| Formula | Space group | Theory | Result |
|---|---|---|---|
| Hf4Ni2AsP | Pm | r2SCAN meta-GGA | Hf 5d orbital occupancy per atom 3.1; band center ε_5d − EF of occupied Hf states -2.43 eV; Ni 3d orbital occupancy per atom 8.7; band center ε_3d − EF of occupied Ni states -2.50 eV; As 4s orbital occupancy per atom 1.5; band center ε_4s − EF of occupied As states -12.41 eV |
| CrLi6Br8 | #139 | r2SCAN+U shifted to the HSE06 gap | no(589 nm) 1.84; nc(589 nm) 1.82 |
| MgPdPt14 | P4/mmm | r2SCAN meta-GGA | mean atomic volume 15.2 Å^3/atom |
| BiGdSrRaO6 | #15 | r2SCAN meta-GGA | radium electric field gradient (Vzz) 5.58 ×10²¹ V/m²; ηQ(Ra) 0.45; strontium electric field gradient (Vzz) -7.64 ×10²¹ V/m²; ηQ(Sr) 0.43; Sr quadrupolar coupling magnitude 56.4 MHz; maximum strontium nuclear quadrupole resonance (NQR) frequency 9.25 MHz |